First-principles data

| crystal | space group | system | observed | functional | result |
|---|---|---|---|---|---|
| V3C2 | Cmcm | - | - | r2SCAN | ρ_calc 6.06 g/cm^3; E_compound − E_competing phases 29 meV/atom; E_coh 6.43 eV per atom; Fermi-level density of states 0.45 per eV per atom |
| RuAl₁₅Y₁₆O₄₈ | P1̄ | - | - | r²SCAN0 | ρ_calc 5.54 g/cm^3; E_compound − E_competing phases 7 meV/atom |
| IrGa₂O₆ | Pnnm | - | - | r2SCAN | ρ_calc 7.36 g/cm^3; E_compound − E_competing phases 118 meV/atom; E_coh 4.68 eV per atom; Fermi-level density of states 0.37 per eV per atom |
| Ga₅As₃Te₃ | Cm | - | - | r2SCAN | ρ_calc 5.45 g/cm^3; E_compound − E_competing phases 29 meV/atom; E_coh 3.09 eV per atom |
| FeMn₃S₆ | R3̄ | - | - | r²SCAN+rVV10 | ρ_calc 3.96 g/cm^3; E_compound − E_competing phases 47 meV/atom; E_coh 4.19 eV per atom; Fermi-level density of states 0.35 per eV per atom |
| Pd₂USi₂ | I4/mmm | - | - | r2SCAN | ρ_calc 9.79 g/cm^3; E_compound − E_competing phases -61 meV/atom; E_coh 5.34 eV per atom; Fermi-level density of states 0.66 per eV per atom |
| CoLaSb₂ | P4/nmm | - | - | r2SCAN | ρ_calc 7.39 g/cm^3; E_compound − E_competing phases 85 meV/atom; E_coh 4.17 eV per atom; Fermi-level density of states 0.42 per eV per atom |
| Zn5TeSe4 | I-4 | - | - | r2SCAN | ρ_calc 5.37 g/cm^3; E_compound − E_competing phases 11 meV/atom; E_coh 2.75 eV per atom |
| Y3Co2Ge4 | C2/m | - | - | r2SCAN | ρ_calc 6.62 g/cm^3; E_compound − E_competing phases 19 meV/atom; E_coh 4.87 eV per atom; Fermi-level density of states 0.46 per eV per atom |
| Zn₈SO₁₅ | R3 | - | - | r²SCANh | ρ_calc 5.48 g/cm^3; E_compound − E_competing phases 524 meV/atom |
| GaHf₃N | Cmcm | - | - | PBEsol | ρ_calc 12.82 g/cm^3; E_compound − E_competing phases -48 meV/atom; Fermi-level density of states 0.48 per eV per atom |
| Zn₇Ir₂K₃ | I4/mmm | - | - | r²SCAN+rVV10 | ρ_calc 5.17 g/cm^3; E_compound − E_competing phases 191 meV/atom; E_coh 2.48 eV per atom; Fermi-level density of states 0.34 per eV per atom |
| Cr₈InCu₇O₃₂ | P1̄ | - | - | r²SCAN+U | ρ_calc 4.30 g/cm^3; E_compound − E_competing phases 14 meV/atom; Fermi-level density of states 0.21 per eV per atom |
| CeRhSb | Pnma | - | - | r2SCAN | ρ_calc 8.95 g/cm^3; E_compound − E_competing phases -34 meV/atom; E_coh 5.07 eV per atom; Fermi-level density of states 0.98 per eV per atom |
| Sn₂AgSb₃ | Cc | - | - | r2SCAN | ρ_calc 5.76 g/cm^3; E_compound − E_competing phases 45 meV/atom; E_coh 2.81 eV per atom; Fermi-level density of states 0.05 per eV per atom |
| VSn₂NaO₆ | P2₁/c | - | - | r²SCAN+U | ρ_calc 5.21 g/cm^3; E_compound − E_competing phases 141 meV/atom |
| Ir₂MoTi₃ | Cmmm | - | - | r2SCAN | ρ_calc 11.54 g/cm^3; E_compound − E_competing phases -9 meV/atom; E_coh 6.47 eV per atom; Fermi-level density of states 0.37 per eV per atom |
| K₈Na₄Sc₂SbAsF₂₄ | P4/mmm | spin-unpolarized | - | r²SCAN+U | ρ_calc 3.05 g/cm^3 |
| pyrope (Al₂Mg₃Si₃O₁₂) | - | - | density 3.58 g/cm³ (pyrope, garnet) | r2SCAN | ρ_calc 3.57 g/cm^3; E_compound − E_competing phases 17 meV/atom; E_coh 6.13 eV per atom |
| Nb₈Co₈ZnSr₁₅O₄₈ | P1 | - | - | r²SCAN+U | ρ_calc 5.98 g/cm^3; E_compound − E_competing phases 34 meV/atom |
| Ag₂TeBr₆ | P2₁/c | - | - | r²SCAN+rVV10 | ρ_calc 5.48 g/cm^3; E_compound − E_competing phases 20 meV/atom; E_coh 2.37 eV per atom |
| Bi₂Ge₃S₆ | R3m | - | - | r²SCAN+rVV10 | ρ_calc 5.45 g/cm^3; E_compound − E_competing phases 130 meV/atom; E_coh 3.49 eV per atom; Fermi-level density of states 0.16 per eV per atom |
| MgCdZn2Se4 | I-42m | - | - | r²SCAN+rVV10 | ρ_calc 4.90 g/cm^3; E_compound − E_competing phases 22 meV/atom; E_coh 3.11 eV per atom |
| Zn₁₅Ag₂Sc₂ | R3̄m | - | - | r2SCAN | ρ_calc 7.37 g/cm^3; E_compound − E_competing phases 4 meV/atom; E_coh 2.09 eV per atom; Fermi-level density of states 0.36 per eV per atom |
| ZnLiNaTe₂ | P3m1 | - | - | r²SCAN+rVV10 | ρ_calc 4.53 g/cm^3; E_compound − E_competing phases 17 meV/atom; E_coh 2.79 eV per atom |
| CrMoF6 | R-3 | - | - | r²SCAN+U | ρ_calc 4.23 g/cm^3; E_compound − E_competing phases -6 meV/atom |
| La2CrO6 | C2/c | - | - | r2SCAN | ρ_calc 5.51 g/cm^3; E_compound − E_competing phases -91 meV/atom; E_coh 6.19 eV per atom |
| α-Al₂O₃ | - | - | density 3.9 g/cm³ (trigonal), cohesive energy 731 kcal/mol (corundum) | r²SCAN+rVV10 | ρ_calc 4.00 g/cm^3; E_compound − E_competing phases -320 meV/atom; E_coh 6.58 eV per atom |
| TiSe5 | Cmcm | - | - | r²SCAN+D4 | ρ_calc 4.98 g/cm^3; E_compound − E_competing phases 5 meV/atom; Fermi-level density of states 0.01 per eV per atom |
| Zr₃Mg | Pm3̄m | - | - | r2SCAN | ρ_calc 5.51 g/cm^3; E_compound − E_competing phases 56 meV/atom; E_coh 4.65 eV per atom; Fermi-level density of states 0.96 per eV per atom |
| CrTeSe | P3m1 | - | - | r²SCAN+rVV10 | ρ_calc 6.14 g/cm^3; E_compound − E_competing phases 75 meV/atom; E_coh 3.50 eV per atom; Fermi-level density of states 0.43 per eV per atom |
| Sn₁₃Co₂ | P1̄ | - | - | r2SCAN | ρ_calc 7.11 g/cm^3; E_compound − E_competing phases 126 meV/atom; E_coh 3.33 eV per atom; Fermi-level density of states 0.35 per eV per atom |